Crystal; Space group; System; Functional; Mean lateral strain ε_lat [%]
sodium lead mercury chloride Na2PbHgCl6; R3, rhombohedral; uniaxial [1-100] strain of -0.75%; r2SCAN meta-GGA; 0.293
ordered Mg0.75Zn0.25O; P-6m2, hexagonal; uniaxial [11-20] strain of +1%; r2SCAN meta-GGA; -0.384
ZnSiN2 (zinc silicon nitride); R-3m, rhombohedral; uniaxial [0001] strain of +2.4%; GGA-PBEsol; -0.322
Bi3SbSe2Te4; R3m, rhombohedral; uniaxial [1-100] strain of +1.5%; r2SCAN+D3(BJ); -0.507
Ca3SeC3; P-6m2, hexagonal; uniaxial [0001] strain of -2.25%; HSE06 hybrid DFT; 0.270
intermetallic CoPdNi4; P3m1, trigonal; uniaxial [11-20] strain of -1.2%; r2SCAN meta-GGA; 0.356
CsAcTeSe; R3m; +1% uniaxial strain along [11-20]; r2SCAN meta-GGA; -0.277
Sc3RuAg2; P4/mmm; +2% uniaxial strain along [001]; r2SCAN meta-GGA; -0.589
intermetallic Cu2Al3; P-3m1, trigonal; uniaxial [11-20] strain of +2%; r2SCAN meta-GGA; -0.489
SrCoO6Br; P312; +1% uniaxial strain along [0001]; r2SCAN meta-GGA; -0.167
wurtzite aluminium arsenide; -; uniaxial [0001] strain of -1.2%; r2SCAN meta-GGA; 0.227
ordered Al0.5In0.5O; I4mm, tetragonal; uniaxial [110] strain of +2%; r2SCAN meta-GGA; -0.314
Al3AsSb2; I-4m2, tetragonal; uniaxial [001] strain of -3%; r2SCAN meta-GGA; 1.003
PdAu2Sn4; R-3m; +2% uniaxial strain along [0001]; r2SCAN meta-GGA; -0.691
1T-hafnium(IV) selenide; P-3m1, trigonal; uniaxial [0001] strain of +1%; r2SCAN+D3(BJ); -0.047
ordered CdS0.2Te0.8; R3m, rhombohedral; uniaxial [1-100] strain of +0.8%; HSE06 hybrid DFT; -0.260